Calculated properties

Q: What does r²SCAN give for Co4YB (P6/mmm)?
A: The density is 7.54 g/cm³, the energy above competing phases is 57 meV/atom, the cohesive energy is 5.08 eV/atom and the states at Fermi level is 0.57 per eV per atom.

Q: What does r²SCAN give for WSrBa2O6 (Fm-3m)?
A: The density is 6.68 g/cm³ and the cohesive energy is 6.06 eV/atom.

Task: estimate the r²SCAN result for sodium yttrium oxide (R-3m).
Answer: density 4.34 g/cm³, energy above competing phases 10 meV/atom and cohesive energy 5.76 eV/atom

Q: What does r²SCAN give for Y3Ge7 (Cmmm)?
A: The density is 6.22 g/cm³, the energy above competing phases is 89 meV/atom, the cohesive energy is 4.48 eV/atom and the states at Fermi level is 0.29 per eV per atom.

Q: What does r²SCAN+U give for CoPt3O6 (Cmmm)?
A: The density is 11.00 g/cm³ and the energy above competing phases is -35 meV/atom.

Q: What does r²SCAN+rVV10 give for anti-K2NiF4-type Ca4Sb2O?
A: The density is 3.95 g/cm³ and the cohesive energy is 4.35 eV/atom.

Q: What does r²SCAN+rVV10 give for Y3GeN2 (Cmcm) (spin polarisation off)?
A: The density is 5.77 g/cm³, the cohesive energy is 6.04 eV/atom and the states at Fermi level is 0.204 per eV per atom.

Q: What does r²SCAN give for Mn13Si3 (P4mm)?
A: The density is 6.61 g/cm³, the energy above competing phases is 60 meV/atom, the cohesive energy is 3.65 eV/atom and the states at Fermi level is 0.61 per eV per atom.

Q: What does r²SCAN give for CoFe8 (I4/mmm)?
A: The density is 8.01 g/cm³, the energy above competing phases is 2 meV/atom, the cohesive energy is 4.73 eV/atom and the states at Fermi level is 0.71 per eV per atom.

Q: What does r²SCAN give for TiGeSi (Cmcm)?
A: The density is 5.42 g/cm³, the energy above competing phases is 83 meV/atom, the cohesive energy is 4.86 eV/atom and the states at Fermi level is 0.28 per eV per atom.

Task: estimate the r²SCAN+rVV10 result for IrRa2O5 (Pnma).
Answer: density 9.57 g/cm³, energy above competing phases -23 meV/atom and cohesive energy 5.19 eV/atom

Q: What does r²SCAN give for monticellite (calcium magnesium orthosilicate) (Pnma)?
A: The density is 3.06 g/cm³, the energy above competing phases is -14 meV/atom and the cohesive energy is 6.05 eV/atom.
In experiments on it, the density is 3.04 g/cm³ (olivine, X-ray cell).

Task: estimate the r²SCAN result for NiTa2O6 (P42/mnm).
Answer: density 8.45 g/cm³, energy above competing phases -32 meV/atom and cohesive energy 6.87 eV/atom

Q: What does r²SCAN give for cerium monosilicide (Pnma)?
A: The density is 5.71 g/cm³, the energy above competing phases is 11 meV/atom, the cohesive energy is 5.06 eV/atom and the states at Fermi level is 1.15 per eV per atom.
Experimentally, it has a density of 5.67 g/cm³ (X-ray density).

Q: What does r²SCAN give for Hf2Se3 (C2/m)?
A: The density is 8.77 g/cm³, the energy above competing phases is 37 meV/atom, the cohesive energy is 5.49 eV/atom and the states at Fermi level is 0.43 per eV per atom.

Task: estimate the r²SCAN result for Ba2B10O17 (P-1).
Answer: density 3.47 g/cm³, energy above competing phases -2 meV/atom and cohesive energy 6.71 eV/atom

Task: estimate the r²SCAN result for AlB2-type chromium diboride.
Answer: density 5.21 g/cm³, energy above competing phases -12 meV/atom, cohesive energy 5.64 eV/atom and states at Fermi level 0.37 per eV per atom
In the lab, CrB2 (P6/mmm) shows a density of 5.2 g/cm³ (ceramic, bulk density).

Task: estimate the rev-vdW-DF2 result for B1 lead(II) telluride.
Answer: density 8.03 g/cm³ and energy above competing phases -234 meV/atom
Experiment gives it a density of 8.16 g/cm³ (given as specific gravity).

Task: estimate the r²SCAN+rVV10 result for Ga2AgLiSe4 (I-4).
Answer: density 4.99 g/cm³, energy above competing phases -1 meV/atom and cohesive energy 3.49 eV/atom

Q: What does r²SCAN give for lithium scandium tetrafluoride (Pbcn)?
A: The density is 3.20 g/cm³, the energy above competing phases is -8 meV/atom and the cohesive energy is 5.42 eV/atom.

Q: What does r²SCAN give for BeSiP2 (I-42d)?
A: The density is 2.46 g/cm³, the energy above competing phases is -153 meV/atom and the cohesive energy is 4.27 eV/atom.

Task: estimate the r²SCAN result for Ca2PF (Pmmn).
Answer: density 2.55 g/cm³, energy above competing phases 23 meV/atom and cohesive energy 4.52 eV/atom

Q: What does r²SCAN give for SnGaCu4 (P-6m2)?
A: The density is 8.65 g/cm³, the energy above competing phases is 176 meV/atom, the cohesive energy is 3.51 eV/atom and the states at Fermi level is 0.25 per eV per atom.

Task: estimate the r²SCAN+rVV10 result for H5IO6 (P21/c).
Answer: density 3.54 g/cm³, energy above competing phases 34 meV/atom and cohesive energy 3.25 eV/atom